amorphous Ga-Zn oxide (Ga:Zn = 1:2), hydroxyl's O at interstitial H (charge +1)
functional: HSE06 on r2SCAN geometries
remark: such values missed their lab check; a learned potential made the glass; most sites include a lasting rearrangement of the glass
absolute value of C_Q(¹⁷O), averaged over 27 sites: 5.82 MHz
¹⁷O NMR quadrupolar coupling magnitude abs(C_Q), lowest of 27 sites: 4.25 MHz
highest absolute value of C_Q(¹⁷O) across 27 sites: 7.44 MHz
¹⁷O NQCC (C_Q) magnitude scatter (1σ, N = 27 sites): 0.89 MHz
mean absolute nuclear quadrupole coupling constant C_Q of oxygen-17 across the 7 sites bonded to 1 gallium and 1 zinc neighbours: 6.34 MHz
mean absolute nuclear quadrupole coupling constant C_Q of oxygen-17 across the 6 sites bonded to 1 gallium and 2 zinc neighbours: 5.16 MHz